formula, symmetry, system, method, remark, enthalpy of formation [eV per atom]
FeAl6Ge2, P-62m, -, DFT-LDA, doubtful: it includes the strain energy of another functional's geometry, -0.17
Ba1 C2 Mg1 N4, "R-3m, No. 166", -, PET-OMat-S (machine-learned potential), -, -0.63
Cu2CdSnSeTe3, Cm, -, GGA-PBEsol, -, -0.21
Al1 Ba2 Pb1, "R3m, No. 160", -, PET-OMat-S (machine-learned potential), -, -0.28
TiCoCu, P4/nmm, -, MACE-MPA-0 (machine-learned potential), -, -0.22
HfTiPtS6, Cm, -, DFT-LDA, doubtful: it includes the strain energy of another functional's geometry, -1.17
MnRhO4, P21, -, BEEF-vdW, doubtful: it includes the strain energy of another functional's geometry, -1.12
Ge5 S8 Sn3, "Cm, No. 8", Cm order with 12% unlike pairs, GGA-PBEsol, -, -0.35
C10H10Cl2N2Pd, "C2/m, No. 12", -, HSE06 hybrid DFT, doubtful: it includes the strain energy of another functional's geometry, -0.15
V2RuNi3, P4/mmm, -, GGA-PBEsol, -, -0.07
WAu5, P-62m, -, r2SCAN meta-GGA, -, 0.32
Co1 Rh4 Ru3, "Amm2, No. 38", -, GGA-PBEsol, -, 0.08
Bi1 Pt1 S1, "P213, No. 198", -, r2SCAN meta-GGA, -, -0.37
Cd2 Hg2 Mg1 Se5, "C2/m, No. 12", -, OFR2, doubtful: it includes the strain energy of another functional's geometry, -0.52
Br5 Ir1 Tl2, "P4/mmm, No. 123", -, revTPSS, doubtful: it includes the strain energy of another functional's geometry, -0.52
N1 O2 Sc1 Zr1, "Imma, No. 74", -, GGA-PBEsol, -, -2.66
Cr1 Mn1 W2, "Fm-3m, No. 225", -, GGA-PBEsol, -, 0.06
Ag2 As1 Mn2 S6, "C2/m, No. 12", C2/m order with 56% unlike pairs, GGA-PBEsol, -, -0.33
Ir2 Mg1 O6, "P-421m, No. 113", -, r2SCAN meta-GGA, -, -1.28
C8H5ClAs4, "P-1, No. 2", -, rVV10, -, 0.27
Be1 Ca1 H1 P1, "P3m1, No. 156", -, r2SCAN meta-GGA, -, -0.89
C2 Cs1 Pd1 Rb1, "P3m1, No. 156", -, r2SCAN+rVV10, -, -0.06
Hg2 Pb2 Se3 Te1, "P3m1, No. 156", -, r2SCAN meta-GGA, doubtful: it includes the strain energy of another functional's geometry, -0.41
Ni7 O12 Sc1, "Im-3, No. 204", -, r2SCAN meta-GGA, -, -1.34